First-principles data

a Ge dangling bond (backed by two Si and one Ge) with added H near the interface of SiO2 on relaxed Si0.5Ge0.5(001) (0.6 Å into the Si0.5Ge0.5 from interface 2) was studied in HSE (remark: one site in one model), where its net spin moment of the cell at charge 0 equals 0.00 μB.
model 3 of an O vacancy near the interface of SiO2 on polar 4H-SiC faces (depth 3.8 Å from interface 1 into amorphous SiO2, 4H-SiC Si face (0001), site bonded to 2 Si) was studied in HSE (remark: one site in one model; its rebonding leaves an atom further out short of a bond), where its net spin moment of the cell at charge +2 equals 0.00 μB and its nearest Si–Si spacing across the vacancy for q = +2 equals 5.30 Å.